DFT results

When a (001)-oriented surface of fcc Pd (11.7 Å thick) is calculated with PBE, the work function is 5.10 eV. Measurements on Pd (Fm-3m) find a work function of 4.97 eV (after 1000 h outgassing at 900 K, photoelectric).
We ran r2SCAN on a (100)-oriented surface of MoP2 (C2/m) (14.7 Å thick) and found that its work function is 4.67 eV.